Calculated properties

Calculations on a neutral La monovacancy (VLa) in La2CoPdC (P4/mmm, no. 123) (vs. pure elements, 30 atoms/cell) with MACE-MPA-0 (machine-learned potential) yield a defect formation enthalpy ΔH_f of 2.19 eV.

Calculations on a neutral N monovacancy (VN) in Ca2IrCuN (P4/mmm, no. 123) (vs. pure elements, 30 atoms/cell) with HSE06 (remark: doubtful: it includes the strain energy of another functional's geometry) yield a defect formation enthalpy ΔH_f of 2.83 eV.

With SevenNet-0 (machine-learned potential), we obtain for neutral interstitial O (O_i) in pinchite (Hg5O4Cl2) (vs. pure elements, 44 atoms/cell) a defect formation enthalpy ΔH_f of 1.14 eV.

Calculations on a neutral O vacancy (site 8 of 8) in Na2Te3Mo3O16 (C2) (24-atom cell, from the pure elements) with GGA-PBEsol yield a defect formation enthalpy ΔH_f of 2.64 eV.

With PET-MAD-S 1.6 (machine-learned potential), we obtain for a neutral P monovacancy (VP) in SrBe2P2 (I4/mmm, no. 139) (vs. pure elements, 25 atoms/cell) a defect formation enthalpy ΔH_f of 3.29 eV.

Calculations on a neutral Sb-on-P antisite defect (SbP) in Ga6P2As3Sb (Pmm2, no. 25) (vs. pure elements, 24 atoms/cell) with HSE06 (remark: doubtful: it includes the strain energy of another functional's geometry) yield a defect formation enthalpy ΔH_f of 0.87 eV.

Calculations on a neutral Cu interstitial in K2AcBiSe4 (P2/m) (32-atom cell, from the pure elements) with PET-OMat-S (machine-learned potential) yield a defect formation enthalpy ΔH_f of 0.81 eV.

With GGA-PBEsol, we obtain for a neutral Ti-on-Ta antisite defect (TiTa) in HfTi2TaN4 (Pmm2, no. 25) (vs. pure elements, 32 atoms/cell) a defect formation enthalpy ΔH_f of -1.04 eV.

With MACE-MPA-0 (machine-learned potential), we obtain for a neutral Ca monovacancy (VCa) in CaIn2TiO6 (R3, no. 146) (vs. pure elements, 40 atoms/cell) a defect formation enthalpy ΔH_f of 7.33 eV.

With GGA-PBEsol, we obtain for a neutral Mg-on-Ag antisite defect (MgAg) (8-fold site) in Mg2Sc3Ag3 (P-1, no. 2) (vs. pure elements, 32 atoms/cell) (remark: doubtful: it relaxed to a cell whose proportions differ from the given one's by over 8%) a defect formation enthalpy ΔH_f of 0.58 eV.

With SCAN+rVV10, we obtain for a neutral Te vacancy (site 3 of 3) in Pb2Cd6Se5Te3 (P1) (32-atom cell, from the pure elements) (remark: doubtful: it includes the strain energy of another functional's geometry) a defect formation enthalpy ΔH_f of 2.37 eV.

Calculations on a neutral Hf monovacancy (VHf) (site 1 of 2) in Hf3Ta2NbC6 (P-3m1, no. 164) (vs. pure elements, 36 atoms/cell) with r²SCAN yield a defect formation enthalpy ΔH_f of 6.55 eV.

With HSE06, we obtain for a neutral Ba monovacancy (VBa) in Ba4BiP (P4/mmm, no. 123) (vs. pure elements, 24 atoms/cell) (remark: doubtful: it includes the strain energy of another functional's geometry) a defect formation enthalpy ΔH_f of 0.60 eV.

Calculations on a neutral Rh monovacancy (VRh) (next to 4 Mg, 6 Rh and 4 Ti) in MgTi2Rh3 (P4/mmm, no. 123) (vs. pure elements, 24 atoms/cell) with r2SCAN+rVV10 (remark: doubtful: it includes the strain energy of another functional's geometry) yield a defect formation enthalpy ΔH_f of 2.51 eV.

With r²SCAN, we obtain for a neutral S monovacancy (VS) (site 3 of 5) in Pb7S5SeTe (Imm2, no. 44) (vs. pure elements, 28 atoms/cell) a defect formation enthalpy ΔH_f of 2.25 eV.

Calculations on a neutral In monovacancy (VIn) in Y6In2NO (Fm-3m, no. 225) (vs. pure elements, 40 atoms/cell) with MACE-MPA-0 (machine-learned potential) yield a defect formation enthalpy ΔH_f of 3.34 eV.

With LDA, we obtain for a neutral Zn monovacancy (VZn) (next to 3 S and 1 Se) in CdZn2S2Se (R3m, no. 160) (vs. pure elements, 24 atoms/cell) a defect formation enthalpy ΔH_f of 3.17 eV.

Calculations on neutral interstitial Ba (Ba_i) in Ba2YPdO6 (Fm-3m, no. 225) (vs. pure elements, 40 atoms/cell) with vdW-DF2 (remark: doubtful: it includes the strain energy of another functional's geometry) yield a defect formation enthalpy ΔH_f of 5.06 eV.

Calculations on a neutral S monovacancy (VS) (next to 6 Ba) in Ba3SnS4 (Pmm2, no. 25) (vs. pure elements, 32 atoms/cell) with PET-OMat-S (machine-learned potential) yield a defect formation enthalpy ΔH_f of 4.08 eV.

With PBEsol+D3(BJ), we obtain for a neutral Ga vacancy in CuGaAl (P4/nmm) (24-atom cell, from the pure elements) (remark: doubtful: it includes the strain energy of another functional's geometry) a defect formation enthalpy ΔH_f of 2.09 eV.

With HSE06, we obtain for a neutral Ge monovacancy (VGe) (site 3 of 10) in SnGe5 (P3m1, no. 156) (48-atom supercell, Sn-rich conditions) (remark: doubtful: it includes the strain energy of another functional's geometry) a defect formation enthalpy ΔH_f of 1.65 eV.

With r²SCAN, we obtain for a neutral S monovacancy (VS) in UAsS (I4/mmm, no. 139) (vs. pure elements, 30 atoms/cell) (remark: doubtful) a defect formation enthalpy ΔH_f of 4.48 eV.

With GGA-PBEsol, we obtain for a neutral In monovacancy (VIn) (9-fold site) in La3NiIn5 (P31m, no. 157) (vs. pure elements, 27 atoms/cell) a defect formation enthalpy ΔH_f of 1.20 eV.

With GGA-PBEsol, we obtain for a neutral O monovacancy (VO) (next to 2 Ta and 1 Ti) in MgTiTa2O8 (C2, no. 5) (vs. pure elements, 48 atoms/cell) a defect formation enthalpy ΔH_f of 5.38 eV.